Computed values

According to r2SCAN+rVV10, a 3-layer stack of α-In2Se3-type Ga2Se3 (fourfold side down) in AbBcA BcCaB CaAbC stacking (sites labeled bottom to top, uppercase for anions and lowercase for cations) (remark: not checked against measurements; rough, as the gap is nearly or fully closed) has an interlayer binding energy (per interface) of 16.95 meV/Å², an electrostatic potential step (vacuum above minus below) of -2706.2 mV and an out-of-plane 2D polarization (positive upward) of -23.961 pC/m.
According to r2SCAN+rVV10, a bilayer of ZrSSe (Se-Zr-S from the bottom) on SnSe2 sliding from AbC AbC to AbC BcA stacking (sites lettered from the bottom, anions in capitals, strained to a common lattice) (remark: not checked against measurements) has an interlayer binding energy (in AbC AbC stacking) of 16.96 meV/Å², a sliding barrier (out of AbC AbC stacking) of 22.59 meV per unit cell, a sliding barrier per area (out of AbC AbC stacking) of 1.833 meV/Å², a sliding barrier (out of AbC BcA stacking) of 8.28 meV per unit cell and a peak interlayer shear stress (out of AbC AbC stacking) of 369 MPa.
At the optB86b-vdW level, parallel-stacked bilayer MoS<sub>2</sub> along the AbA BcB → AbA CaC sliding path (with +1% biaxial strain applied, stacking notation starts at the bottom, capitals mark anions) (remark: not checked against measurements; this method probably binds layers somewhat too strongly) shows an interlayer binding energy of 24.90 meV/Å², a sliding barrier of 16.07 meV per unit cell and a sliding barrier per area of 1.821 meV/Å².
According to r2SCAN+rVV10, a HfS<sub>2</sub> monolayer on a polar single-layer CuInP<sub>2</sub>Se<sub>6</sub> substrate (√3×√3/1×1 supercell, twist angle 30°, polar layer strained to match, its polarization pointing away from HfS<sub>2</sub>, which is on its Cu-free side) (remark: not checked against measurements) has an interlayer binding energy of 17.09 meV/Å², an interlayer spacing between the facing atomic planes of 3.170 Å, an electrostatic potential step (vacuum above minus below) of -0.438 V and an electron transfer from the polar layer to HfS2 of 2.21 ×10¹² cm⁻².
At the rev-vdW-DF2 level, a 4-layer stack of BN in Ab Ca Ac Ca stacking (sites lettered from the bottom, anions in capitals) (remark: not checked against measurements; this method probably binds layers somewhat too strongly) shows an interlayer binding energy (per interface) of 21.06 meV/Å².
At the rev-vdW-DF2 level, a bilayer of MoSiGeN4 (N-Ge-N-Mo-N-Si-N from the bottom) on MoSiGeN4 (N-Si-N-Mo-N-Ge-N from the bottom) sliding from AbBcBbA BaAcAaB to AbBcBbA CbBaBbC stacking (sites labeled bottom to top, uppercase for anions and lowercase for cations) (remark: not checked against measurements; this method probably binds layers somewhat too strongly) shows an interlayer binding energy (in AbBcBbA BaAcAaB stacking) of 22.66 meV/Å², a sliding barrier (out of AbBcBbA BaAcAaB stacking) of 31.82 meV per unit cell, a sliding barrier per area (out of AbBcBbA BaAcAaB stacking) of 4.208 meV/Å² and a sliding barrier (out of AbBcBbA CbBaBbC stacking) of 1.58 meV per unit cell.
According to rev-vdW-DF2, a stack of MoSe2, MoSe2 and WSe2 (bottom to top) in AbA BaB CbC stacking (stacking order: bottom → top, anions: uppercase, in-plane lattices: strained to match) (remark: not checked against measurements; sensitive to the choice of valence shells) has an interlayer binding energy (per interface) of 22.78 meV/Å².
At the rev-vdW-DF2 level, a bilayer of WSiGeN4 (N-Si-N-W-N-Ge-N from the bottom) sliding from AbBcBbA BcCaCcB to AbBcBbA CaAbAaC stacking (sites labeled bottom to top, uppercase for anions and lowercase for cations) (remark: not checked against measurements; this method probably binds layers somewhat too strongly) shows an interlayer binding energy (in AbBcBbA CaAbAaC stacking) of 22.84 meV/Å², a sliding barrier (out of AbBcBbA CaAbAaC stacking) of 15.79 meV per unit cell, a sliding barrier per area (out of AbBcBbA CaAbAaC stacking) of 2.082 meV/Å² and a sliding barrier (out of AbBcBbA BcCaCcB stacking) of 10.10 meV per unit cell.
According to rev-vdW-DF2, WSSe bilayer sliding from AbA BcB to AbA CaC stacking, lower layer Se-W-S and upper layer S-W-Se from the bottom (with -2% biaxial strain applied, stacking notation starts at the bottom, capitals mark anions) (remark: not checked against measurements; sensitive to the choice of valence shells) has an interlayer binding energy of 22.73 meV/Å², a sliding barrier of 15.60 meV per unit cell, a sliding barrier per area of 1.794 meV/Å² and a peak interlayer shear stress of 497 MPa.
According to rev-vdW-DF2, monolayer InSe on a polar monolayer of α-In2Se3-type Ga2Te3 (1×1 on 1×1 cells, the polar layer strained to fit, the polar layer's dipole towards InSe, which lies on its fourfold side) (remark: not checked against measurements; rough, as the gap is nearly or fully closed; sensitive to the choice of valence shells) has an interlayer binding energy of 16.79 meV/Å² and an interlayer spacing between the facing atomic planes of 3.170 Å.
According to DFT (LDA), R-type (parallel) bilayer GaSe sliding from the AbbA BccB state to the AbbA CaaC state (with -4% biaxial strain applied, stacking notation starts at the bottom, capitals mark anions) (remark: not checked against measurements; the LDA lacks long-range dispersion) has an interlayer binding energy of 8.45 meV/Å².
At the r2SCAN+rVV10 level, a 6-layer stack of WS2 in AbA BcB AbA BcB CaC BcB stacking (sites lettered from the bottom, anions in capitals) (remark: not checked against measurements) shows an interlayer binding energy (per interface) of 22.39 meV/Å².
According to DFT (LDA), a bilayer of GaSe-type In2SeTe (Te-In-In-Se from the bottom) on GaSe-type In2SeTe (Se-In-In-Te from the bottom) sliding from AbbA BaaB to AbbA CbbC stacking (sites labeled bottom to top, uppercase for anions and lowercase for cations) (remark: not checked against measurements; the LDA lacks long-range dispersion) has an interlayer binding energy (in AbbA BaaB stacking) of 11.13 meV/Å².
At the DFT (LDA) level, a bilayer of α-In2Se3-type Al2Se3 (fourfold side up) on α-In2Se3-type Al2Se3 (fourfold side down) sliding from AbBcA BaCcB to AbBcA CbAaC stacking (sites lettered from the bottom, anions in capitals) (remark: not checked against measurements; the LDA lacks long-range dispersion) shows an interlayer binding energy of 8.82 meV/Å².
At the rev-vdW-DF2 level, PtSSe on PtSe<sub>2</sub> with the S plane at the interface (S-Pt-Se upward), sliding from AbC AbC to AbC BcA stacking (stacking order: bottom → top, anions: uppercase, in-plane lattices: strained to match) (remark: not checked against measurements; sensitive to the choice of valence shells) shows an interlayer binding energy (in AbC AbC stacking) of 25.30 meV/Å², a sliding barrier (out of AbC AbC stacking) of 77.56 meV per unit cell, a sliding barrier per area (out of AbC AbC stacking) of 6.653 meV/Å², a sliding barrier (out of AbC BcA stacking) of 5.94 meV per unit cell and a peak interlayer shear stress (out of AbC AbC stacking) of 1472 MPa.
According to DFT (LDA), a 4-layer stack of GaS in AbbA BccB AbbA BaaB stacking (sites lettered from the bottom, anions in capitals) (remark: not checked against measurements; the LDA lacks long-range dispersion) has an interlayer binding energy (per interface) of 8.46 meV/Å².
According to rev-vdW-DF2, ZrSSe(S-Zr-Se)/ZrS<sub>2</sub> on sliding AbC AcB → AbC BaC, ZrSSe on top and its atoms listed from the bottom (stacking order: bottom → top, anions: uppercase, in-plane lattices: strained to match) (remark: not checked against measurements; sensitive to the choice of valence shells) has an interlayer binding energy (in AbC BaC stacking) of 17.90 meV/Å², a sliding barrier (out of AbC BaC stacking) of 12.39 meV per unit cell, a sliding barrier per area (out of AbC BaC stacking) of 1.053 meV/Å², a sliding barrier (out of AbC AcB stacking) of 11.25 meV per unit cell and a peak interlayer shear stress (out of AbC BaC stacking) of 244 MPa.
At the rev-vdW-DF2 level, the PtSe<sub>2</sub>/Ga<sub>2</sub>S<sub>3</sub> heterobilayer with polar α-In<sub>2</sub>Se<sub>3</sub>-type Ga<sub>2</sub>S<sub>3</sub> (1×1 on 1×1 unit cells, mismatch taken up by the polar layer, its dipole directed away from PtSe<sub>2</sub>, which is on the side with sixfold coordination) (remark: not checked against measurements; sensitive to the choice of valence shells) shows an interlayer binding energy of 19.87 meV/Å² and an interlayer spacing between the facing atomic planes of 2.780 Å.
According to optB86b-vdW, an antiparallel CdCl<sub>2</sub>-on-SnSe<sub>2</sub> bilayer along the AbC AcB → AbC BaC sliding path (stacking order: bottom → top, anions: uppercase, in-plane lattices: strained to match) (remark: not checked against measurements; sensitive to the choice of valence shells) has an interlayer binding energy (in AbC AcB stacking) of 16.67 meV/Å², a sliding barrier (out of AbC AcB stacking) of 14.03 meV per unit cell, a sliding barrier per area (out of AbC AcB stacking) of 1.106 meV/Å², a sliding barrier (out of AbC BaC stacking) of 13.47 meV per unit cell and a peak interlayer shear stress (out of AbC AcB stacking) of 248 MPa.
At the optB86b-vdW level, parallel bilayer WGe<sub>2</sub>N<sub>4</sub>, AbBcBbA BcCaCcB → AbBcBbA CaAbAaC sliding (sites labeled bottom to top, uppercase for anions and lowercase for cations) (remark: not checked against measurements; this method probably binds layers somewhat too strongly) shows an interlayer binding energy of 26.35 meV/Å², a sliding barrier of 15.18 meV per unit cell and a sliding barrier per area of 1.935 meV/Å².
At the optB86b-vdW level, monolayer HfS2 on a polar monolayer of CuGaP2Se6 (√3×√3 on 1×1 cells, rotated by 30°, the polar layer strained to fit, the polar layer's dipole away from HfS2, which lies on its side without the Cu) (remark: not checked against measurements; rough, as the gap is nearly or fully closed; the polarity is only the starting one, as the polar layer doesn't keep both; sensitive to the choice of valence shells) shows an interlayer binding energy of 23.24 meV/Å² and an interlayer spacing between the facing atomic planes of 3.070 Å.
At the rev-vdW-DF2 level, a bilayer of WSiGeN4 (N-Si-N-W-N-Ge-N from the bottom) on WSi2N4 sliding from AbBcBbA BcCaCcB to AbBcBbA CaAbAaC stacking (sites lettered from the bottom, anions in capitals, strained to a common lattice) (remark: not checked against measurements; this method probably binds layers somewhat too strongly) shows an interlayer binding energy (in AbBcBbA BcCaCcB stacking) of 23.46 meV/Å², a sliding barrier (out of AbBcBbA BcCaCcB stacking) of 12.42 meV per unit cell, a sliding barrier per area (out of AbBcBbA BcCaCcB stacking) of 1.668 meV/Å² and a sliding barrier (out of AbBcBbA CaAbAaC stacking) of 12.39 meV per unit cell.
At the rev-vdW-DF2 level, an antiparallel bilayer of H-WTe2 on GaS sliding from AbbA BaB to AbbA CbC stacking (stacking order: bottom → top, anions: uppercase, in-plane lattices: strained to match) (remark: not checked against measurements; sensitive to the choice of valence shells) shows an interlayer binding energy (in AbbA BaB stacking) of 18.89 meV/Å², a sliding barrier (out of AbbA BaB stacking) of 22.08 meV per unit cell, a sliding barrier per area (out of AbbA BaB stacking) of 2.007 meV/Å², a sliding barrier (out of AbbA CbC stacking) of 7.52 meV per unit cell and a peak interlayer shear stress (out of AbbA BaB stacking) of 417 MPa.
At the rev-vdW-DF2 level, a bilayer of GaSe-type GaInS2 (S-Ga-In-S from the bottom) on GaSe-type GaInS2 (S-In-Ga-S from the bottom) sliding from AbbA BaaB to AbbA CbbC stacking (sites labeled bottom to top, uppercase for anions and lowercase for cations) (remark: not checked against measurements; this method probably binds layers somewhat too strongly) shows an interlayer binding energy (in AbbA CbbC stacking) of 15.80 meV/Å², a sliding barrier (out of AbbA CbbC stacking) of 19.16 meV per unit cell, a sliding barrier per area (out of AbbA CbbC stacking) of 1.587 meV/Å² and a sliding barrier (out of AbbA BaaB stacking) of 14.25 meV per unit cell.
At the optB86b-vdW level, a HfSe<sub>2</sub> monolayer on a polar single-layer CuBiP<sub>2</sub>Se<sub>6</sub> substrate (polar layer strained into a √3×√3 on 1×1 coincidence cell at 30° rotation, with both its copper side and its dipole facing HfSe<sub>2</sub>) (remark: not checked against measurements; sensitive to the choice of valence shells) shows an interlayer binding energy of 21.98 meV/Å² and an interlayer spacing between the facing atomic planes of 3.110 Å.
At the DFT (LDA) level, a bilayer of GaSe-type GaInSe2 (Se-In-Ga-Se from the bottom) on SnSe2 sliding from AbC AccA to AbC BaaB stacking (stacking order: bottom → top, anions: uppercase, in-plane lattices: strained to match) (remark: not checked against measurements; the LDA lacks long-range dispersion) shows an interlayer binding energy (in AbC AccA stacking) of 11.26 meV/Å².